Simulation summary

crystal & symmetry & functional & result \\
\hline
C$_{16}$H$_{26}$Cl$_2$N$_2$O$_{16}$ & P-1, no. 2 & r2SCAN+rVV10 & rate of change of the band gap with pressure -82.9 meV/GPa; computed volumetric deformation potential of the energy gap 1.62 eV; computed hydrostatic deformation potential of the lowest direct gap (dE/d ln V) 1.47 eV; bulk modulus B 19.6 GPa \\
RbTlAu$_2$I$_4$ & I222, no. 23 & r2SCAN+rVV10 & ΔE$_{hull}$ 44 meV per atom; cohesive energy per atom 2.69 eV atom⁻¹; mass per unit volume 6.50 g/cm3; ΔE$_f$ with SOC -0.564 eV atom⁻¹ \\